Calculated properties

PBEsol+D3 run on Sr₆AsP₃ (Cm) (remark: doubtful: it includes the strain energy of another functional's geometry) finished: ΔH_mix relative to Sr₃P₂ (P-3m1) and Sr₃As₂ (P-3m1) = 2.024 meV per atom
RPA@r2SCAN run on Sr₃AsP (P3m1) (remark: doubtful: it includes the strain energy of another functional's geometry) finished: ΔH_mix relative to Sr₃P₂ (P-3m1) and Sr₃As₂ (P-3m1) = 3.894 meV per atom